Calculated properties

Q: What does derived from r2SCAN and from the RPA on formation and cohesion (on PBE's orbitals) give for rock-salt ScP (Fm-3m)?
A: The correction by the RPA to the formation energy is 0.08 eV per atom.

Task: estimate the derived from r2SCAN and from the RPA on formation and cohesion (on PBE's orbitals) result for rock-salt LaP (Fm-3m).
Answer: correction by the RPA to the formation energy 0.14 eV per atom

Q: What does derived from r2SCAN and from the RPA on formation and cohesion (on PBE's orbitals) give for tetragonal CsN3?
A: The correction by the RPA to the formation energy is 0.16 eV per atom.

Q: What does derived from r2SCAN and from the RPA on formation and cohesion (on PBE's orbitals) give for NaN2 (P4/mmm)?
A: The correction by the RPA to the formation energy is 0.15 eV per atom.